crystal & space group & method & net magnetic moment [μB/atom] \\
\hline
Bi2PbAg2Ba4Te6 & R-3m & r2SCAN+rVV10 & 0.00 \\
RhSc2Sb & Cmcm & r2SCAN & 0.00 \\
Ba2Ag4O3 & Immm & r2SCAN & 0.00 \\
Hf2GeAs3 & P-4m2 & r2SCAN+rVV10 & 0.00 \\